First-principles data

r²SCAN predicts that Na2Sb(AsF6)F6 in R-3 (remark: without LO-TO splitting) has a top zone-centre optical mode of 724 cm-1.

r²SCAN, of the electrons alone, at long wavelengths gives Zr5Ti9S28 in P2/m a birefringence δ of 1.342 and an optical index n of 3.481.

HSE gives barium fluoroiodide (BaIF) in No. 62 a calculated min. direct gap of 5.54 eV.

r²SCAN with the coupling to phonons predicts that Au3Rb2Te3 in No. 189 has a γ (r2SCAN) of 4.24 mJ/(mol K²).

HSE predicts that ZnGeS2 in No. 62 has a calculated min. direct gap of 2.40 eV.

r²SCAN predicts that RhThH5 in No. 187 has a ρ_calc of 9.39 g/cm3, an E_coh per atom of 3.57 eV atom⁻¹ and a total density of states (TDOS) at E_F of 0.20 per eV per atom.

r²SCAN+rVV10 gives TlIn2GaSe4 in I222 a magnetic moment per atom of 0.0 μ_B/atom.

r²SCAN gives Ti6ZnCa5O18 in No. 143 (window: 120 400) a Raman shift of the strongest line from 120 to 400 cm⁻¹ of 267 cm-1, a Raman efficiency of the most intense line between 120 and 400 cm⁻¹ of 1454.1 10⁻⁹ per cm and steradian, a total Raman efficiency S_tot in the 120–400 cm⁻¹ window without LO lines of 4397.3 10⁻⁹ per cm and steradian, an area of the dominant Raman band in the 120–400 cm⁻¹ window normalised to the whole-spectrum area of 23 % and a maximum phonon frequency ω_max at the Gamma point (no NAC) of 839 cm-1.

r²SCAN predicts that Rb3VO8C in No. 8 has a ρ_calc of 3.45 g/cm3, a decomposition energy ΔE_d (compound minus competing phases) of 51 meV atom⁻¹ and an E_coh per atom of 4.67 eV atom⁻¹.

r²SCAN predicts that SnFe6Ge in No. 123 has a ρ_calc of 8.30 g/cm3, a decomposition energy ΔE_d (compound minus competing phases) of 68 meV atom⁻¹, an E_coh per atom of 4.37 eV atom⁻¹ and a total density of states (TDOS) at E_F of 0.37 per eV per atom.

r²SCAN gives CsRbO2C2N2 in No. 28 a shear modulus μ of 9 GPa and an E of 24 GPa.

r²SCAN gives Mg3B16 in No. 6 an atomic volume of 9 Å^3/atom.

r²SCAN predicts that TlKF2 in No. 225 has an atomic volume of 18 Å^3/atom.

r²SCAN+rVV10 predicts that HgNa2SiS4 in No. 82 has a shear modulus μ of 7.6 GPa and an E of 21.3 GPa.

r²SCAN predicts that Ca2Ag2Be15 in R-3m has a ΔH_f of 0.1 eV atom⁻¹.

r²SCAN+rVV10 gives Cd2CuI5 in No. 63 an atomic volume of 35 Å^3/atom.